First-principles data

ordered Ga0.75Al0.25N (No. 6), zinc substitutional on gallium; derived from HSE06, and from the study of a defect (r²SCAN, against HSE06's band edges, with one trapped carrier's self-interaction removed); depth of the dopant acceptor level from the nearest band edge: 0.75 eV
Al2GeTe (No. 122), beryllium substitutional on aluminum; derived from HSE06 and from a hydrogen-like model (on r²SCAN+rVV10's band mass); depth of the dopant acceptor level from the nearest band edge: 0.04 eV
Ba3Ge2S7 (No. 14), potassium substitutional on barium; derived from HSE06, and from the study of a defect (r²SCAN+rVV10, against HSE06's band edges); depth of the dopant acceptor level from the nearest band edge: 0.75 eV
SiSeS (P21/c), B on Si's site; derived from HSE06, and from the study of a defect (r²SCAN+rVV10, against HSE06's band edges); depth of the dopant acceptor level from the nearest band edge: 1.02 eV
In2AlP3 (I-4m2), Zn on In's site; derived from HSE06 and from a hydrogen-like model (on r²SCAN's band mass); depth of the dopant acceptor level from the nearest band edge: 0.05 eV
MgBe2S3 (Cc), Li on Be's site; derived from HSE06, and from the study of a defect (r²SCAN, against HSE06's band edges, with one trapped carrier's self-interaction removed); depth of the dopant acceptor level from the nearest band edge: 0.84 eV
orthorhombic lanthanum scandate (No. 62), magnesium substitutional on scandium; derived from HSE06, and from the study of a defect (r²SCAN, against HSE06's band edges, with one trapped carrier's self-interaction removed); depth of the dopant acceptor level from the nearest band edge: 0.66 eV
Al2Mo3O12 (Pbcn), Nb on Mo's site; derived from HSE06, and from the study of a defect (r²SCAN, against HSE06's band edges, with one trapped carrier's self-interaction removed); depth of the dopant acceptor level from the nearest band edge: 1.89 eV